DFT results

tetragonal Ge2Ir2Sm in I4/mmm, #139
functional: PBEsol
wavenumber of the lowest-lying optical phonon at the Brillouin zone centre (negative if imaginary): 101.8 cm⁻¹

hexagonal Al6NiZn2 in P-62m, #189
functional: HSE06
wavenumber of the lowest-lying optical phonon at the Brillouin zone centre (negative if imaginary): 85.58 cm⁻¹

tetragonal Ag9Li in P4/mmm, #123
functional: PBEsol
wavenumber of the lowest-lying optical phonon at the Brillouin zone centre (negative if imaginary): 31.98 cm⁻¹

In3Se2S2 in C2/m, -4.5% biaxial strain in the (001) plane, other dimensions held
functional: r2SCAN
wavenumber of the lowest-lying optical phonon at the Brillouin zone centre (negative if imaginary): 63.38 cm⁻¹